First-principles data

We ran PBE0-D3(BJ)/SMD//B3LYP-D4 on the aqueous reaction Si(NH<sub>2</sub>)<sub>3</sub>-N(SiH<sub>3</sub>)<sub>2</sub> + HF + H<sub>3</sub>PO<sub>4</sub> (Si–N cleavage, silicon nitride cluster model) (3 further explicit waters, etchant at 1 mol/L, its parts already together, associative path) (remark: this method missed its lab check) and found that its G<sub>rel</sub> of the 4th TS (Si–F bond-breaking step, 25 °C, separated reactants as reference) is -41.3 kJ/mol, its free energy ΔG of the fourth reaction intermediate referenced to infinitely separated reactants (adduct, 25 °C) is -51.2 kJ/mol, its ΔG(INT5, adduct) at 25 °C relative to separated reactants is -68.6 kJ/mol, its free energy of the sixth intermediate, an adduct, with respect to the isolated reactants at 25 °C is -110.3 kJ/mol, its Gibbs free energy of TS7 relative to separated reactants (Si–O cleavage, 25 °C) is -41.1 kJ/mol and its Gibbs free energy of intermediate 7 (adduct) relative to the separated reactants at 25 °C is -69.1 kJ/mol.

When the aqueous cleavage of the W-O bond of WO2(OH)-OWO2OH (a cluster model of WO3) by H3PO4 (4 further explicit waters, etchant at 1 mol/L, a path on which the metal first binds the new group) is calculated with PBE0-D3(BJ)/SMD//B3LYP-D4 (remark: this method missed its lab check; includes the metal's uptake of water; the metal may hold too few waters; forms with a further bridge, which can be much lower, were left out), the G<sub>rel</sub> of the 4th TS (W–O bond-breaking step, 25 °C, separated reactants as reference) is 4.4 kJ/mol and the Gibbs free energy change from the separated reactants to the product complex at 25 °C is -16.7 kJ/mol.

We ran ωB97M-V/C-PCM//B3LYP-D4 on the aqueous-phase reaction Si(C<sub>6</sub>H<sub>5</sub>)(OH)<sub>2</sub>-OSiH<sub>3</sub> + HF + H<sub>3</sub>O⁺ breaking the Si-O bond (cluster model of a low-k film or silane monolayer) (3 further explicit waters, etchant at 1 mol/L, its parts already together, associative path) (remark: this method missed its lab check; in ωB97M-V/SMD it lies below a neighboring minimum, so is no barrier from that side) and found that its G<sub>rel</sub> of the 4th TS (Si–O bond-breaking step, 25 °C, separated reactants as reference) is 35.2 kJ/mol.

We ran LC-ωPBE-D3(BJ)/SMD//B3LYP-D4 on the breaking of the Si-O bond in a cluster model of SiO<sub>2</sub>, SiF<sub>3</sub>-OSi(OH)<sub>2</sub>F, by HF with H<sub>3</sub>O⁺ participation in the aqueous phase (3 further explicit waters, etchant at 1 mol/L, its parts already together, associative path) (remark: this method missed its lab check) and found that its G<sub>rel</sub> of the 4th TS (Si–O bond-breaking step, 25 °C, separated reactants as reference) is 38.3 kJ/mol and its Gibbs free energy change from the separated reactants to the product complex at 25 °C is 31.6 kJ/mol.

We ran LC-ωPBE-D3(BJ)/SMD//B3LYP-D4 on aqueous Si-O scission with F⁻ as the etching species (Si(OSiH<sub>3</sub>)F<sub>2</sub>-OSiH<sub>3</sub> cluster for SiO<sub>2</sub>) (6 further explicit waters, etchant at 1 mol/L, associative path) (remark: this method missed its lab check) and found that its Gibbs free energy change at 25 °C from the separated reactants to transition state 4 (H-transfer step) is 16.5 kJ/mol, its free energy ΔG of the fourth reaction intermediate referenced to infinitely separated reactants (adduct, 25 °C) is 21.9 kJ/mol, its G<sub>rel</sub> of the 5th TS (Si-O bond scission, T = 25 °C, referenced to separated reactants) is 32.3 kJ/mol and its Gibbs free energy change from the separated reactants to the product complex at 25 °C is -3.6 kJ/mol.

When Si–N bond cleavage by F⁻ in the silicon nitride cluster model SiF<sub>3</sub>-NHSiF<sub>3</sub> in aqueous solution (3 further explicit waters, etchant at 1 mol/L, associative path) is calculated with r²SCAN-D4/SMD//B3LYP-D4 (remark: this method missed its lab check), the G<sub>rel</sub> of the 4th TS (Si–N bond-breaking step, 25 °C, separated reactants as reference) is -50.7 kJ/mol and the Gibbs free energy change from the separated reactants to the product complex at 25 °C is -72.5 kJ/mol.

We ran PBE0-D3(BJ)/SMD//B3LYP-D4 on the NH<sub>3</sub>-assisted Si(NHSiH<sub>3</sub>)<sub>2</sub>(NH<sub>2</sub>)-NHSiH<sub>3</sub> + H2O reaction (aqueous Si–N cleavage, silicon nitride cluster model) (3 further explicit waters, etchant at 1 mol/L, associative path) (remark: this method missed its lab check; in ωB97M-V/SMD it lies below a neighboring minimum, so is no barrier from that side) and found that its Gibbs free energy change at 25 °C from the separated reactants to transition state 4 (H-transfer step) is 52.4 kJ/mol.

We ran r²SCAN-D4/SMD//B3LYP-D4 on neutral aqueous hydrolysis of Si(NH<sub>2</sub>)<sub>3</sub>–N(CH<sub>3</sub>)SiH<sub>3</sub> (a cluster mimicking SiCN) at the Si–N bond (3 further explicit waters, in pure water, associative path) (remark: this method missed its lab check; in ωB97M-V/SMD it lies below a neighboring minimum, so is no barrier from that side) and found that its Gibbs free energy change at 25 °C from the separated reactants to transition state 4 (H-transfer step) is 9.0 kJ/mol.

We ran LC-ωPBE-D3(BJ)/SMD//B3LYP-D4 on the aqueous cleavage of the Si-N bond of Si(NH2)2(OH)-NHSiH3 (a cluster model of silicon nitride) by NH2OH (by its O) (3 further explicit waters, etchant at 1 mol/L, associative path) (remark: this method missed its lab check; no saddle was found, so a constrained structure stands in for it) and found that its relative Gibbs free energy of transition state 4 at 25 °C (Si–N bond cleavage and H transfer, separated reactants = 0) is 49.8 kJ/mol.

We ran r²SCAN-D4/SMD//B3LYP-D4 on the aqueous cleavage of the Si-O bond of Si(OH)2F-OSi(OH)3 (a cluster model of SiO2) by acid hydrolysis with H3O⁺ (1 further explicit water, etchant at 1 mol/L, associative path) (remark: this method missed its lab check; no saddle was found, so a constrained structure stands in for it; in ωB97M-V/SMD it lies below a neighboring minimum, so is no barrier from that side; with so few waters the separated reactants lie too high, so the etchant seems too reactive) and found that its G<sub>rel</sub> of the 4th TS (Si–O bond-breaking step, 25 °C, separated reactants as reference) is 87.6 kJ/mol.

We ran PBE0-D3(BJ)/SMD//B3LYP-D4 on the aqueous cleavage of the Hf-N bond of Hf(NH2)3-NHHf(NH2)3 (a cluster model of a nitrogen-rich nitride of Hf) by HF2⁻ (3 further explicit waters, etchant at 1 mol/L, a path on which the metal first binds the new group) (remark: this method missed its lab check; includes the metal's uptake of water; the metal may hold too few waters; forms with a further bridge, which can be much lower, were left out) and found that its Gibbs free energy change at 25 °C from the separated reactants to transition state 4 (H-transfer step) is -364.7 kJ/mol, its Int4 free energy relative to the separate reactants at 25 °C (bond whole, new non-water group on the metal) is -378.9 kJ/mol and its G<sub>rel</sub> of the 5th TS (Hf-N bond scission, T = 25 °C, referenced to separated reactants) is -346.0 kJ/mol.

We ran ωB97M-V/SMD//B3LYP-D4 on the Si–N bond-breaking reaction between H<sub>2</sub>F<sub>3</sub>⁻ and a cluster mimicking silicon nitride (Si(NH<sub>2</sub>)<sub>2</sub>(OH)-N(SiH<sub>3</sub>)<sub>2</sub>) under aqueous conditions (3 further explicit waters, etchant at 1 mol/L, associative path) (remark: this method missed its lab check; in ωB97M-V/SMD it lies below a neighboring minimum, so is no barrier from that side) and found that its Gibbs free energy change at 25 °C from the separated reactants to transition state 4 (H-transfer step) is -12.6 kJ/mol and its Gibbs energy of the hydrogen-transfer transition state TS5 referenced to infinitely separated reactants at 25 °C is -11.4 kJ/mol.